the reaction CCHCHC* → CCHCC* + H* on W(110) by optB88-vdW//rev-vdW-DF2 (remark: not checked against measurements) -> Δ$_r$E for separately adsorbed species 0.05 eV
Rh(CH2CHCHCH2)Cp adsorbed on Rh(111) by detailed balance with unit sticking on RPBE//rev-vdW-DF2 (remark: the same calculation in rev-vdW-DF2 missed its lab check on binding energies; some starts fell apart, so it may be short-lived) -> log10 of the rate constant for desorption in s⁻¹ at 200 °C 11.6, log10 of the rate constant for desorption in s⁻¹ at 300 °C 12.6, log10 of the rate constant for desorption in s⁻¹ at 400 °C 13.3
hydroxylated ($\bar{1}$11) surface of monoclinic HfO$_2$ with 2.3 terminal and 2.3 bridging OH groups per nm², C atom (in C10H10ClHf; bonded to H, 2 C and Hf; one of 10 alike) of the adsorbed product of the step O-H* + HfCp2Cl2 → O-Hf(C5H5)2Cl* + HCl, areal coverage of 0.76 per square nanometer by r2SCAN ΔSCF on r2SCAN+rVV10 geometries (remark: not checked against measurements; the product may have lower forms) -> core-level C 1s binding-energy shift (relative to C bonded to H, 2 C and Hf in gaseous HfCp2Cl2) -0.63 eV, initial-state part of the C 1s shift (relative to C bonded to H, 2 C and Hf in gaseous HfCp2Cl2) 0.22 eV, final-state (screening) part of the C 1s shift (relative to C bonded to H, 2 C and Hf in gaseous HfCp2Cl2) -0.85 eV
clean β-Ga$_2$O$_3$(010), reaction Ga* + 3 Htfac(g) → Ga vacancy holding 3 H + Ga(tfac)3(g) (tfac = trifluoroacetylacetonate) at a top Ga atom (originally bonded to 3 O), 1.37 nm^2 surface supercell by RPBE//r2SCAN+rVV10 (remark: r2SCAN+rVV10 missed its lab check on which materials etch; the surface is metastable, as it has a lower form) -> net reaction energy per atom removed -3.05 eV
hydrogenated amorphous silicon carbide (SiC:H) with 42% H (modelled as Si40C44H60), reaction Si-H + HCl → Si-Cl + H2 of one molecule with one Si-H bond, at one 1.51 Å bond picked as typical, with the attacked Si bonded to 1 H and 3 C, and the leaving H to 1 Si, in the product by r2SCAN+rVV10 (remark: the glass is a bond-switching model) -> distance between the attacked Si and the Cl of the molecule 2.13 angstrom
OH-terminated α-cristobalite SiO$_2$(101) bearing 4.9 single Si–OH groups per square nanometer, O atom (in Cl3HfMgO; bonded to Hf and Mg) of the adsorbed product of the step Mg-O-H* + HfCl4 → Mg-O-HfCl3* + HCl (earlier: MgCp2 binds at O-H and loses Cp as CpH, then H2O replaces the grafted group's Cp with OH, releasing CpH), areal coverage of 0.61 per square nanometer by PBEsol ΔSCF on r2SCAN+rVV10 geometries (remark: its lab check passed, but had no case like this; the product may have lower forms) -> O 1s BE (vs. E$_{vac}$ of the adsorbate-free surface, one-point calibration to experiment) 536.06 eV, binding energy offset of the oxygen 1s photoemission peak from the substrate's own peak -1.89 eV
cubic gallium(III) arsenide, Si replacing Ga complexed with an interstitial H atom ($\mathrm{Si_{Ga}}$–$\mathrm{H_{i}}$), charge 0, atom: As with 1 Si at 2.39 Å and 3 Ga at 2.46 to 2.47 Å, 2.4 Å from the defect by HSE06 ΔSCF on r2SCAN geometries (remark: such values missed their lab check; one k-point can split like atoms by about 0.3 eV) -> binding-energy shift of the As 3d photoemission peak from its position in the defect-free material 0.15 eV
antiparallel-stacked ZrSe$_2$ bilayer (interlayer sliding, AbC AcB → AbC BaC), -4% equibiaxial strain, bottom-up stacking notation, uppercase anions by rev-vdW-DF2 (remark: not checked against measurements; rough, as the gap is nearly or fully closed; sensitive to the choice of valence shells) -> FK-model line energy of a shear stacking boundary 0.611 eV/nm, tensile DW energy (FK model) 1.025 eV/nm, domain wall width w$_{tensile}$ (FK model) 7.20 nm
Al-Ta co-doped Pbcn Hf$_{0.5}$Zr$_{0.5}$O$_2$ (6.25 cat.% Al, 6.25 cat.% Ta), zero pressure, one Hf$_{14}$Zr$_{14}$Al$_2$Ta$_2$O$_{64}$ SQS by r2SCAN+rVV10 (remark: not checked against measurements) -> min(a$_{pc}$, b$_{pc}$, c$_{pc}$) 4.917 angstrom, b$_{pc}$ (a$_{pc}$ ≤ b$_{pc}$ ≤ c$_{pc}$) 5.155 angstrom, longest pseudocubic lattice parameter 5.624 angstrom
hexagonal gallium(III) nitride, Mo replacing Ga ($\mathrm{Mo_{Ga}}$), spin-polarized, total moment 1 μB at charge state +2 and 2 μB at charge state +1 by r²SCAN (remark: such values missed their lab check) -> energy released on relaxing charge state +2 from the equilibrium geometry of charge state +1 to its own 0.56 eV, Huang–Rhys S of the final charge state +2 after a vertical transition at the geometry of charge state +1 9.1, effective phonon frequency ħΩ for charge state +2 in the +2/+1 configuration coordinate diagram 55 meV, energy released on relaxing charge state +1 from the equilibrium geometry of charge state +2 to its own 0.57 eV, Huang–Rhys S of the final charge state +1 after a vertical transition at the geometry of charge state +2 9.4, effective phonon frequency ħΩ for charge state +1 in the +2/+1 configuration coordinate diagram 55 meV
Mo(111) with an adlayer of Si atoms, cell cross-section 1.2 nm^2 by rev-vdW-DF2 -> mean formation energy per adsorbate at 0.8 per nm², against SiH$_4$(g) and H$_2$(g) -1.89 eV, mean formation energy per adsorbate at 5.8 per nm², against SiH$_4$(g) and H$_2$(g) -2.05 eV, mean formation energy per adsorbate at 6.7 per nm², against SiH$_4$(g) and H$_2$(g) -1.86 eV, mean formation energy per adsorbate at 8.3 per nm², against SiH$_4$(g) and H$_2$(g) -1.59 eV, mean formation energy per adsorbate at 11.6 per nm², against SiH$_4$(g) and H$_2$(g) -1.27 eV, mean formation energy per adsorbate at 14.1 per nm², against SiH$_4$(g) and H$_2$(g) -1.11 eV
gas-phase reaction Mo(NEtMe)4 → Mo(NHMe)(NEtMe)3 + C2H4 by ωB97M-V//PBE0-D3(BJ) (remark: not checked against measurements) -> enthalpy of activation, ΔH‡, at T = 298 K for one step 279.2 kJ mol⁻¹, Δ‡G (one step, 298 K, 1 bar) 277 kJ mol⁻¹, Δ‡G (one step, 500 K, 1 bar) 275 kJ mol⁻¹, Δ‡G (one step, 700 K, 1 bar) 273 kJ mol⁻¹
indium(III) arsenide in F$\bar{4}$3m, 1/2[1$\bar{1}$0](111) slip, glide set by PBEsol on r2SCAN geometries (remark: not checked against measurements) -> unstable SFE with both in-plane and out-of-plane relaxation 1031 mJ/m²
bare α-Al2O3(0001), reaction Al* + 3 Hacac(g) → Al vacancy holding 3 H + Al(acac)3(g) at a top Al atom (originally bonded to 3 O), 1.37 nm² cell by r2SCAN+rVV10 (remark: this method missed its lab check on which materials etch) -> net reaction energy per atom removed -3.23 eV
the Si adatom on Hf/Si-terminated CuAl2-type Hf2Si(101), ideal cut, lowest-energy termination by r²SCAN (remark: not checked against measurements; may include the magnetism of the slab's underside; this ideal face wouldn't be stable in equilibrium) -> Vineyard pre-exponential factor of the jump rate across [$\bar{1}$$\bar{1}$1] 100 THz, ν$_{imag}$ at the saddle point (magnitude), across [$\bar{1}$$\bar{1}$1] 4.4 THz
reactant complex for gas-phase oxidative addition of SiH$_2$Cl$_2$ to RhCl(CO) to give RhH(SiHCl$_2$)Cl(CO), spin multiplicity 3 by PW6B95-D3(BJ)//ωB97X-D3(BJ) (remark: not checked against measurements) -> enthalpy relative to the separated reactants at 298 K -42.8 kJ mol⁻¹
TiN(100) (clean surface), reaction [C2HN3]H* + RuO4 → [C2HN3]ORuO2(OH)* at a full inhibitor layer of 1,2,4-triazole (bound by triazole → C2H2N3* + ½ H2; 5.6 per nm²), simulation cell cross-section 1.78 nm² by r2SCAN+rVV10 -> Bader charge on the reacting C atom in the transition state 1.04 e, Bader charge on the reacting H atom in the transition state 0.12 e
H⁻ formation from gaseous Hf(O)H$_2$ by electron-induced ion-pair dissociation, leaving a rearranged Hf(O)H⁺ fragment by PBE0-D3(BJ)//ωB97X-D3(BJ) (remark: not checked against measurements) -> thermochemical onset at 0 K 9.59 eV
InGaZnO$_4$ with an amorphous structure, O atom (neighbours Zn at 2.02 Å (which has 4 O), In at 2.13 Å (5 O), In at 2.14 Å (6 O), In at 2.27 Å (6 O)), melt-quench model no. 2, without defects by HSE06 ΔSCF on r2SCAN geometries (remark: not checked against measurements; a learned potential made the glass) -> O 1s core-level shift (CLS) from the mean O binding energy in the pristine film 0.24 eV
amorphous In-Ga-Zn-O (In:Ga:Zn = 5:1:6), H atom (neighbours Zn at 1.77 Å (which has 3 O), Zn at 1.78 Å (5 O), Zn at 1.80 Å (5 O); nearest O at 2.40 and 2.46 Å) at interstitial H (charge 0; as H on metal; nearest metals Zn at 1.8 Å, Zn at 1.8 Å, Zn at 1.8 Å, In at 2.9 Å and Zn at 3.3 Å) by LAK on r2SCAN geometries (remark: a learned potential made the glass; the structure isn't a minimum in HSE06; this form is never the stable one in HSE06) -> ¹H Fermi contact hyperfine coupling 409 MHz, principal ¹H hyperfine coupling constant of least magnitude 408 MHz, A$_{mid}$(¹H) (hyperfine principal value of intermediate magnitude) 409 MHz, largest-magnitude eigenvalue of the ¹H hyperfine matrix 410 MHz
zirconium monosilicide in Cmcm, silicon-on-zirconium-site plus zirconium monovacancy pair by RPBE (remark: the same calculation in r2SCAN missed its lab check on diffusion in compounds) -> E$_f$,eff (300 °C, stoichiometric composition) 4.81 eV
La in place of Zr paired with a vacancy of O at the 180° domain wall on (100) in polar orthorhombic (Pca21) ZrO2, with the tetragonal pattern reversed and the polar layers in register, charge +1, defect at (0, 0, 0) and (0.25, -0.25, 0.25) of the non-polar parent's cell, 3-fold O site, one defect per 51 Å² of wall by PBEsol on r2SCAN+rVV10 geometries (remark: not checked against measurements; the wall slides freely from some places; uncorrected for its images' field, which can attract the wall) -> defect binding energy at the domain wall, where positive values favour binding 1.297 eV
an O vacancy near the interface of amorphous SiO2 on amorphous InGaZnO4 (model 2), 5.4 Å into the amorphous SiO2 from interface 1, total charge 0, reaction: Si-Si + H2S → Si-SH + H-Si by r2SCAN+rVV10 (remark: one path at one site in one model; an end point may not be fully relaxed; not checked against measurements) -> relative energy of the final state (zero: separated neutral site and H$_2$S gas molecule) 0.18 eV
stack of α-In2Se3 (fourfold side up), α-In2Se3 (fourfold side down) and α-In2Se3 (fourfold side down) (bottom to top) in AcBbA CbBaC AbBcA stacking, bottom-up stacking notation, uppercase anions by LDA (remark: not checked against measurements; rough, as the gap is nearly or fully closed) -> difference in mean electrostatic potential at the atomic sites (layer 2 minus layer 1, counted from the bottom) 153.3 mV, difference in mean electrostatic potential at the atomic sites (layer 3 minus layer 2, counted from the bottom) -915.7 mV